First-principles data

[r²SCAN+rVV10] SiMe3(NMe2) adsorbed on α-quartz SiO2(0001) with 9.7 geminal silanols per nm², not dissociated, surface concentration 0.70E14 cm-2: length of the shortest O-H···N H-bond, measured from the surface H atom to the acceptor = 1.49 Å, largest change in Si–N bond distance upon adsorption = 0.051 Å, largest change in C–N bond distance upon adsorption = 0.021 Å, largest change in Si–C bond distance upon adsorption = -0.010 Å